Simulation summary

compound & space group & functional & density ρ [g/cm³] & energy above the convex hull of competing phases [meV/atom] & atomization energy per atom [eV/atom] \\
\hline
CaPtO3 & Cmcm & r²SCAN & 8.23 & -16 & 5.05 \\